First-principles data

With scalar-relativistic PBE0, we obtain for a single gas-phase pair of neutral Li and Si atoms (lowest electronic state found, head-on collision, by centre-of-mass energy) (remark: not checked against measurements) a distance of closest approach (at 1 eV) of 1.619 Å, a distance of closest approach (at 3 eV) of 1.473 Å, a distance of closest approach (at 10 eV) of 1.144 Å, a distance of closest approach (at 30 eV) of 0.836 Å, a distance of closest approach (at 100 eV) of 0.581 Å and a distance of closest approach (at 300 eV) of 0.3859 Å. With scalar-relativistic ωB97M-V, we obtain for an isolated pair of neutral Ca and Tc atoms (lowest electronic state found, head-on collision, by centre-of-mass energy) (remark: not checked against measurements) a distance of closest approach (at 1 eV) of 1.922 Å, a distance of closest approach (at 3 eV) of 1.740 Å, a distance of closest approach (at 10 eV) of 1.510 Å, a distance of closest approach (at 30 eV) of 1.292 Å, a distance of closest approach (at 100 eV) of 1.028 Å and a distance of closest approach (at 300 eV) of 0.805 Å. With scalar-relativistic CCSD(T), we obtain for a single gas-phase pair of neutral Rb and Ta atoms (lowest electronic state found, head-on collision, by centre-of-mass energy) (remark: not checked against measurements; lacks spin-orbit coupling, which matters here; less sure, as one determinant describes the pair poorly) a distance of closest approach (at 1 eV) of 2.397 Å and a distance of closest approach (at 3 eV) of 2.106 Å. Calculations on a single gas-phase pair of neutral Fe and Rh atoms (lowest electronic state found, head-on collision, by centre-of-mass energy) with scalar-relativistic Hartree-Fock (remark: not checked against measurements) yield a distance of closest approach (at 3000 eV) of 0.4242 Å.